DFT results

2H-SiC (space group P63mc, #186), (10-10)-oriented surface, 13.3 Å film, hydrogen-capped / SCAN (remark: doubtful: it includes the strain energy of another functional's geometry) / surface energy γ relative to the bulk crystal and gas-phase H2: -0.021 J m⁻²
4H-Ge, (10-10)-oriented surface, 10.4 Å film, hydrogen-capped / PET-MAD-S 1.6+D3(BJ) (machine-learned potential) / surface energy γ relative to the bulk crystal and gas-phase H2: 0.488 J m⁻²
rhombohedral Ge3Si (space group R3m, #160), (11-20)-oriented surface, 4.0 Å film, hydrogen-capped / PET-OMat-S (machine-learned potential) / surface energy γ relative to the bulk crystal and gas-phase H2: 0.191 J m⁻²
cubic diamond (C), (111)-oriented surface, 4.1 Å film, hydrogen-capped / GGA-PBEsol / surface energy γ relative to the bulk crystal and gas-phase H2: -0.938 J m⁻²
trigonal SnSi5 (tin silicide) (space group P3m1, #156), (11-20)-oriented surface, 7.9 Å film, hydrogen-capped / revPBE (remark: doubtful: it includes the strain energy of another functional's geometry) / surface energy γ relative to the bulk crystal and gas-phase H2: -0.026 J m⁻²
SnGe (space group Pmma), (100) surface, 6.5 Å film, hydrogen-capped / DFT-LDA (remark: doubtful: it includes the strain energy of another functional's geometry) / surface energy γ relative to the bulk crystal and gas-phase H2: 0.322 J m⁻²
orthorhombic SiGe (space group Pmm2, #25), (010)-oriented surface, 13.9 Å film, hydrogen-capped / GGA-PBE / surface energy γ relative to the bulk crystal and gas-phase H2: 0.232 J m⁻²
orthorhombic GeSi3 (space group Fmm2, #42), (100)-oriented surface, 11.7 Å film, hydrogen-capped / GGA-PBEsol / surface energy γ relative to the bulk crystal and gas-phase H2: 0.245 J m⁻²
orthorhombic Sn2SiGe3 (space group Imm2, #44), (100)-oriented surface, 4.2 Å film, hydrogen-capped / GGA-PBE (remark: doubtful: it includes the strain energy of another functional's geometry) / surface energy γ relative to the bulk crystal and gas-phase H2: 0.323 J m⁻²
trigonal SnSi3 (tin silicide) (space group P-3m1, #164), (10-10)-oriented surface, 3.5 Å film, hydrogen-capped / MACE-MPA-0 (machine-learned potential) / surface energy γ relative to the bulk crystal and gas-phase H2: 0.034 J m⁻²
trigonal Ge2Si (space group P3m1, #156), (11-20)-oriented surface, 7.9 Å film, hydrogen-capped / GGA-PBE (remark: doubtful: it includes the strain energy of another functional's geometry) / surface energy γ relative to the bulk crystal and gas-phase H2: 0.253 J m⁻²
tetragonal SnSi2Ge3 (space group I-4m2, #119), (100)-oriented surface, 4.0 Å film, hydrogen-capped / PET-OMAD-S (machine-learned potential) / surface energy γ relative to the bulk crystal and gas-phase H2: 0.260 J m⁻²